Computed values

With r2SCAN+rVV10, we obtain for orthorhombic AsCrFMn [Pmmn] a formation enthalpy of -1.23 eV/atom.

With r2SCANh, we obtain for zinc-blende aluminum phosphide a formation enthalpy of -0.77 eV/atom. Experiment gives it a formation enthalpy of -164.4 kJ/mol, or -0.8519 eV/atom (cubic, 298 K).

Calculations on CoPd3Zn4 [Im-3m] (no spin) with r²SCAN yield a formation enthalpy of -0.38 eV/atom.

With r2SCAN+U, we obtain for rhombohedral InNi2O6Ru [R3] a formation enthalpy of -1.37 eV/atom.

With r²SCAN, we obtain for La2MnIrN4 [C2/c] a formation enthalpy of -0.98 eV/atom.

With r²SCAN, we obtain for orthorhombic I3RbSr [Cmcm] a formation enthalpy of -1.89 eV/atom.

Calculations on monoclinic AsSe2 [P2_1] with r²SCAN yield a formation enthalpy of -0.09 eV/atom.

With r²SCAN, we obtain for tetragonal AgGa2Pd [P4/nmm] a formation enthalpy of -0.32 eV/atom.

With r²SCAN, we obtain for tetragonal O4ReTi [I4_1md] a formation enthalpy of -2.37 eV/atom.

Calculations on monoclinic Eu2Se5Y2 [C2/m] with r²SCAN yield a formation enthalpy of -2.25 eV/atom.

With SCAN, we obtain for BiNbO4 [R3] a formation enthalpy of -2.12 eV/atom.

With r2SCAN+rVV10, we obtain for Ni3GaAs3 [Cm] a formation enthalpy of -0.26 eV/atom.